CdSnSb2 [P3m1] (+2% uniaxial strain along [0001]) was studied in vdW-DF-C09, where its near-Fermi-level density of states (DOS, window half-width ≈ 0.2 eV) equals 0.272 states/eV per atom, its total energy per atom referenced to zero strain equals 2.390 meV/atom and its uniaxial stress (+ tensile, − compressive) equals 1.026 GPa.

Within r2SCAN+D3(BJ), silver indium oxide [P4/mmm] (remark: doubtful) is found to have a near-Fermi-level density of states (DOS, window half-width ≈ 0.2 eV) of 0.191 states/eV per atom.

columbium carbide [Fm-3m] (on the lattice of VC) was studied in PBEsol, where its near-Fermi-level density of states (DOS, window half-width ≈ 0.2 eV) equals 0.285 states/eV per atom, its mean Fermi velocity ⟨v_F⟩ equals 9.594 10⁵ m/s, its Voigt–Reuss–Hill shear modulus equals 371.2 GPa, its Hill-averaged Young's modulus equals 957.3 GPa, its C11 equals 1698 GPa and its C12 equals 288.2 GPa. Experiment gives unstrained NbC (cubic, Fm-3m) a shear modulus of 200 GPa (293 K) and a Young's modulus of 500 GPa (300 to 700 K).

AgCu2Sb [R-3m] (at 4.5 GPa) was studied in LDA, where its near-Fermi-level density of states (DOS, window half-width ≈ 0.2 eV) equals 0.337 states/eV per atom.

Within r²SCAN, Na2BaSnO4 [P-6m2] is found to have a near-Fermi-level density of states (DOS, window half-width ≈ 0.2 eV) of 0.081 states/eV per atom.

Within r²SCAN, In [Fm-3m] is found to have a near-Fermi-level density of states (DOS, window half-width ≈ 0.2 eV) of 0.445 states/eV per atom, a C11 of 42.32 GPa, a C12 of 42.58 GPa and a C44 of 7.45 GPa.

Within PBE, Nb4AsP3 [Cm] (remark: doubtful) is found to have a near-Fermi-level density of states (DOS, window half-width ≈ 0.2 eV) of 0.158 states/eV per atom.

Within PBEsol, FePt2 [I4/mmm] is found to have a near-Fermi-level density of states (DOS, window half-width ≈ 0.2 eV) of 0.746 states/eV per atom, a mean Fermi velocity ⟨v_F⟩ of 5.028 10⁵ m/s, a spin polarisation of the electronic states near the Fermi level of -19.89 % and a highest spin magnetic moment among all atomic sites of 2.939 μ_B.

Within LDA, ordered InP0.25Sb0.75 [P3m1] (+1.6% biaxial strain in the (0001) plane, other dimensions held) is found to have a near-Fermi-level density of states (DOS, window half-width ≈ 0.2 eV) of 0.065 states/eV per atom.

Within WC, ThGeSe [I4/mmm] (+2.4% uniaxial strain along [100]) (remark: doubtful) is found to have a near-Fermi-level density of states (DOS, window half-width ≈ 0.2 eV) of 0.186 states/eV per atom.

Fe5Co2Pt2Pd [P4/mmm] was studied in LDA, where its near-Fermi-level density of states (DOS, window half-width ≈ 0.2 eV) equals 1.562 states/eV per atom, its spin polarisation of the electronic states near the Fermi level equals -9.91 % and its highest spin magnetic moment among all atomic sites equals 2.654 μ_B.

Within PBE, rock-salt thulium mononitride (+2.4% shear strain between [001] and [110]) is found to have a near-Fermi-level density of states (DOS, window half-width ≈ 0.2 eV) of 3.509 states/eV per atom, a mean Fermi velocity ⟨v_F⟩ of 0.723 10⁵ m/s, a spin polarisation of the electronic states near the Fermi level of -92.92 %, a highest spin magnetic moment among all atomic sites of 1.714 μ_B, a total energy per atom referenced to zero strain of 2.857 meV/atom and a tangential stress of 2.683 GPa.